Computed values

Co(C6H4N3)(H2O)5²⁺ (aq) (octahedral, quintet, ligand bound by 1 ring N; ligand, in any protonation state: benzotriazole) was studied in B3LYP-D4/C-PCM with no outer waters (remark: a ligand is largely a radical, so the oxidation state is only formal), where its O-H bond length of the most positive H equals 0.971 Å, its zero-point energy equals 567.7 kJ/mol and its coordination number of Co equals 6. Within rev-vdW-DF2, the elementary step MoO(NH2)Cl2* → MoO(NH2)Cl* + Cl* on β-Mo2N(001) (Mo/N termination) (remark: this method puts whole depositions too far uphill) is found to have a reaction energy (each species adsorbed separately) of 0.27 eV. W on Al's site in α-Al2O3 [R-3c] (charge +3, no free-carrier scattering, 1e20 defects/cm³) was studied in PBEsol (partly with r2SCAN force constants) + T-matrix and Boltzmann transport (remark: the same calculation in r2SCAN missed its lab check on dopants that give free carriers; the defect's scattering is probably a little low), where its lattice thermal conductivity at 300 K (perpendicular to c) equals 21.9 W/(m K) and its lattice thermal conductivity at 300 K (along c) equals 22.2 W/(m K). Within r2SCAN-D4//ωB97X-D3(BJ), the reaction SnCl2(OH2)(g) + e⁻ → SnCl2⁻(g) + H2O(g) (remark: not checked against measurements) is found to have a thermochemical threshold energy at 0 K of -0.97 eV. Within transition-state theory on optB88-vdW//r2SCAN+rVV10, the reaction Hf(NMe2)4 → C8H23HfN4* + H* (by C-H scission; Hf(NMe2)4 = tetrakis(dimethylamido)hafnium) at a full inhibitor layer of isopropanol (bound by iPrOH → C3H7O* + ½ H2; 4.0 per nm²) on bare W(110) (1.48 nm² cell, gas at 10 Pa) (remark: not checked against measurements; other bonds change too; with estimated vibrations) is found to have a log10 of the reverse rate constant in s⁻¹ (250 °C) of 0.8. Within rev-vdW-DF2, SiH3SiHSiH3 adsorbed on Ni/Si-terminated NiSi(111) precovered with 1.9 (Cp) per nm² (1.54 nm² cell) is found to have a net Bader charge on the adsorbate of -0.15 e, a work function change on adsorption of 0.37 eV and a highest harmonic wavenumber of the adsorbate of 2142 cm-1. a Si dangling bond (backed by three N) near the interface of SiO2 on Si3N4 (model 2) (2.4 Å into the a-Si3N4 from interface 2) was studied in r2SCAN (remark: one site in one model; the same calculation in HSE06 missed its lab check), where its transition level above valence band of amorphous Si3N4 (0/-1) equals 1.97 eV. the fragmentation of CdCl into cadmium and chlorine atoms in the vapor phase was studied in B2GP-PLYP-D3(BJ)//ωB97X-D3(BJ) (remark: not checked against measurements), where its bond dissociation energy at 0 K equals 1.84 eV. Within scalar-relativistic CCSD(T), an isolated neutral Ga–Tc atom pair (lowest-energy state found, with respect to the isolated atoms) (remark: not checked against measurements) is found to have an interaction energy (2.2 Å apart) of -1.067 eV. Interstitial C in monoclinic HfO2 [#14] (M_tot = 1 μ_B at q = +1, M_tot = 0 μ_B at q = 0) was studied in HISS (remark: such values missed their lab check), where its vertical emission energy if radiative (electron capture at charge +1) equals 0.55 eV and its vertical photoionization energy (electron release from charge 0) equals 3.82 eV. The removal of one surface atom as GeF4(g) on F/Ge(100), coverage 6.3 F nm⁻², adsorbed on the clean p(2×2) buckled-dimer reconstruction (surface unit cell of 1.28 nm²) was studied in r2SCAN+rVV10 (remark: not checked against measurements; an upper bound), where its removal energy (at the easiest site found, with any ligands taken from the surface) equals 3.77 eV. Within r2SCAN, an O atom (neighbours Ga at 1.88 Å (which has 4 O), Zn at 1.96 Å (3 O), Zn at 2.06 Å (4 O), Zn at 2.17 Å (4 O); 2.98 Å from the defect) at an O vacancy holding one H (charge -1; as H on metal; the missing O was bonded to 1 In, 1 Ga and 2 Zn; nearest metals Zn at 2.0 Å, Ga at 2.0 Å, In at 2.1 Å, Zn at 2.3 Å and Zn at 3.4 Å) in amorphous indium gallium zinc oxide with an atomic ratio of In:Ga:Zn = 1:1:2 (remark: not checked against measurements; a learned potential made the glass; it may ionize in a larger cell; metals trap two of the electrons, and in HSE06 such forms are almost never as stable as charge +1; without the cell's charged background, about 0.2 eV higher per unit of positive charge; with the core hole its sign may differ) is found to have an initial-state O 1s binding-energy shift (relative to its element's mean in the defect-free film) of 0.75 eV and an initial-state O 1s binding-energy shift (relative to the same atom without the defect) of 0.57 eV. Within scalar-relativistic r2SCAN, the isolated neutral Ti–Ti diatomic system (lowest-energy spin-unrestricted solution found) is found to have an expectation value of S² (0.2 Å apart) of 0.00, an expectation value of S² (0.25 Å apart) of 0.00, an expectation value of S² (0.3 Å apart) of 0.00, an expectation value of S² (0.35 Å apart) of 0.00, an expectation value of S² (0.4 Å apart) of 0.00 and an expectation value of S² (0.45 Å apart) of 0.00. Within transition-state theory on optB88-vdW//r2SCAN+rVV10, RuO4 adsorbed on α-cristobalite SiO2(101) with 4.9 NH2 per nm² (1.63 nm² cell, gas at 10 Pa) (remark: not checked against measurements; the slab has a lower form; the surface is metastable, as it has a lower form) is found to have a log10 of the equilibrium fractional coverage by the intact molecule, ignoring reactions (250 °C) of -7.7. A C atom (in COS; bonded to O and S, and to Si of the surface) of reacted COS (inserted into a surface Si-Si bond) on Si(100)-(2×1):H with H–Si–Si–H dimers (adsorption density 0.85 nm⁻²) was studied in r2SCAN on r2SCAN+rVV10 geometries (remark: other products may be lower; less sure, as electrons probably drifted into a level that the hole pulls down), where its Bader charge of C (with the core hole, counting its charge) equals -0.25 e and its adsorbate's gain of Bader electrons with the core hole (which overstates the charge transfer) equals 0.53. Within LDA, B-Lu co-doped wurtzite AlN with 4.17% B and 4.17% Lu on the cation sites (relaxed lattice parameters and positions (zero stress), one Al44B2Lu2N48 SQS, no configurational averaging) is found to have a longitudinal sound speed along c at open circuit of 10.13 km/s.